Simulation summary

LAK ΔSCF on r2SCAN geometries gives an O atom (neighbours Ga at 1.84 Å (which has 4 O), Ga at 1.87 Å (4 O), In at 2.09 Å (5 O)) in amorphous InGaZnO_x (In/Ga/Zn molar ratio 1/3/6) (melt-quench model no. 2, without defects) (remark: not checked against measurements; a learned potential made the glass) an oxygen 1s core-level binding energy minus its mean value in the film without defects of 0.72 eV. DFT (r2SCAN) gives a suspended (001)-oriented film, 2.36 nm in thickness, of niobium monoarsenide [I4_1md, no. 109] (asymmetric slab of 16 atomic layers, Nb-terminated top surface, T = 300 K, transport along the lower-conductance in-plane <100> direction, projected onto atomic spheres) (remark: magnetic here, unlike the bulk, perhaps spuriously) a proportion of the total ballistic conductance G_bal in atomic plane 13 from the top (a plane of niobium) of 7.8 %, a proportion of the total ballistic conductance G_bal in atomic plane 14 from the top (a plane of arsenic) of 1.8 %, a proportion of the total ballistic conductance G_bal in atomic plane 15 from the top (a plane of niobium) of 10.9 % and a proportion of the total ballistic conductance G_bal in atomic plane 16 from the top (a plane of arsenic) of 10.1 %.